DFT results

Sc₃HfCu₂ (No. 123), (110) face, d_slab = 4.5 Å | HSEsol+SOC | density of states within about 0.2 eV of the Fermi energy: 0.786 states/eV per atom